DFT results

Calculations on AlB$_{4}$N$_{5}$ [Imm2, #44] (+2% biaxial strain parallel to (001), zero out-of-plane strain) with r2SCAN yield a mean nearest-neighbor separation of 1.612 angstrom, a minimum first-shell coordination distance d$_{min}$ of B of 1.559 angstrom and a largest B–ligand distance in the first coordination shell of 1.651 angstrom.
With HSE06, we obtain for triclinic CaGe$_{2}$O$_{5}$ (+2% biaxial strain parallel to (100), zero out-of-plane strain) a mean nearest-neighbor separation of 1.852 angstrom, a minimum first-shell coordination distance d$_{min}$ of Ge of 1.759 angstrom and a largest Ge–ligand distance in the first coordination shell of 1.963 angstrom.